Calculated properties

Ir2ZnAl [Fm-3m] was studied in GGA-PBEsol, where its energy of formation equals -0.58 eV/atom. Within GGA-PBEsol, NaCu4Se4 [P-3m1] is found to have an energy of formation of -0.30 eV/atom.